Simulation summary

Pt4CaSi2 [P4_2/mnm]; HSE06 hybrid DFT; D(E) averaged from about 0.4 eV below to about 0.4 eV above EF: 0.312 states/eV per atom
La2PdAu3Ge4 [P-4m2], In substituting for Ge (site 2 of 3), 1 in 16; BEEF-vdW; D(E) averaged from about 0.4 eV below to about 0.4 eV above EF: 0.464 states/eV per atom
NbIr3 [Pm-3m], Pb substituting for Ir, 1 in 24; DFT (PBEsol); D(E) averaged from about 0.4 eV below to about 0.4 eV above EF: 0.428 states/eV per atom
V3RhAu [I4mm], Ag substituting for Rh, 1 in 5; r2SCAN meta-GGA; D(E) averaged from about 0.4 eV below to about 0.4 eV above EF: 0.831 states/eV per atom
GaCuNiLa [R3m]; r2SCAN meta-GGA; D(E) averaged from about 0.4 eV below to about 0.4 eV above EF: 0.680 states/eV per atom
Pd9Zr2Ca [P4/mmm]; EV93; D(E) averaged from about 0.4 eV below to about 0.4 eV above EF: 0.407 states/eV per atom
Ti2RuZn [P4/mmm], Al substituting for Zn, 1 in 8; DFT (PBEsol); D(E) averaged from about 0.4 eV below to about 0.4 eV above EF: 0.574 states/eV per atom
FeCd4OSe4 [I-4], neutral H at an interstitial site, 30-atom cell; DFT-LDA; D(E) averaged from about 0.4 eV below to about 0.4 eV above EF: 0.351 states/eV per atom; spin polarization around the Fermi energy: -93.85 %; total magnetization of the cell: 11.17 Bohr magnetons; highest spin moment of any atom: 3.296 Bohr magnetons
CuGaTe2 (copper gallium telluride) [P3m1]; HSE06 hybrid DFT (remark: doubtful: the average over energy may be far from the value at the Fermi level itself, and can even change the other way); D(E) averaged from about 0.4 eV below to about 0.4 eV above EF: 0.087 states/eV per atom
GaNiY [Pnma]; rev-vdW-DF2; D(E) averaged from about 0.4 eV below to about 0.4 eV above EF: 0.708 states/eV per atom
Zr3FeN [Cmcm], Al substituting for Fe, 1 in 6; DFT (PBEsol); D(E) averaged from about 0.4 eV below to about 0.4 eV above EF: 0.768 states/eV per atom
Mg2Pd3Cu3 [Pmmm], neutral Cu vacancy (next to 4 Cu, 4 Mg and 4 Pd), 32-atom cell; DFT (PBEsol); D(E) averaged from about 0.4 eV below to about 0.4 eV above EF: 0.282 states/eV per atom
Zr4Hf4Sc3 [P-1]; r2SCAN+SOC; D(E) averaged from about 0.4 eV below to about 0.4 eV above EF: 1.297 states/eV per atom
WTa6C7 [C2/m]; optB88-vdW; D(E) averaged from about 0.4 eV below to about 0.4 eV above EF: 0.348 states/eV per atom
ScIn2S4 [Imma], Sn substituting for In (4-fold site), 1 in 8; rev-vdW-DF2; D(E) averaged from about 0.4 eV below to about 0.4 eV above EF: 0.286 states/eV per atom
Nb4Sr3O12 [Im-3], neutral Sr-site vacancy, 38-atom cell; r2SCAN+SOC; D(E) averaged from about 0.4 eV below to about 0.4 eV above EF: 0.153 states/eV per atom
AlZr2N MAX phase; r2SCAN meta-GGA; D(E) averaged from about 0.4 eV below to about 0.4 eV above EF: 0.371 states/eV per atom
Ti4NbW3Cu4 [I4mm]; DFT (PBEsol); D(E) averaged from about 0.4 eV below to about 0.4 eV above EF: 0.659 states/eV per atom; isotropic shear modulus μ (Hill approximation): 72.49 GPa; Hill-averaged Young's modulus: 192.5 GPa; highest Γ-point phonon frequency of the simulation cell: 278.5 cm-1; ΔH_mix relative to TiWCu (P4/nmm) and TiNbCu (P4/nmm): 1.317 meV atom⁻¹; Hill-averaged Poisson ratio: 0.328
TiNbWRu [Pmmm], neutral Nb-on-Ru antisite, 32-atom cell; HSEsol; D(E) averaged from about 0.4 eV below to about 0.4 eV above EF: 0.544 states/eV per atom
Zr2PtNiGe4 [Pm], neutral Pt-on-Ni antisite, 32-atom cell; HSEsol; D(E) averaged from about 0.4 eV below to about 0.4 eV above EF: 0.336 states/eV per atom
Mn4FeGe3 [P-31m], neutral Ge vacancy, 32-atom cell; HSEsol; D(E) averaged from about 0.4 eV below to about 0.4 eV above EF: 0.316 states/eV per atom; spin polarization around the Fermi energy: -25.78 %; total magnetization of the cell: 68 Bohr magnetons; highest spin moment of any atom: 4.060 Bohr magnetons
Sc3MgS [Pm-3m]; HSE06 hybrid DFT; D(E) averaged from about 0.4 eV below to about 0.4 eV above EF: 0.550 states/eV per atom; isotropic shear modulus μ (Hill approximation): 52.40 GPa; Hill-averaged Young's modulus: 127.1 GPa; second-order elastic constant C11: 177.8 GPa; second-order elastic constant C12: 21.52 GPa; second-order elastic constant C44: 39.90 GPa
Al2Au4Mn [I4/mmm]; DFT-LDA; D(E) averaged from about 0.4 eV below to about 0.4 eV above EF: 0.444 states/eV per atom; highest spin moment of any atom: 3.262 Bohr magnetons
Cu3AsS4 [I-42m], Al substituting for Cu (site 1 of 2), 1 in 12; WC; D(E) averaged from about 0.4 eV below to about 0.4 eV above EF: 0.302 states/eV per atom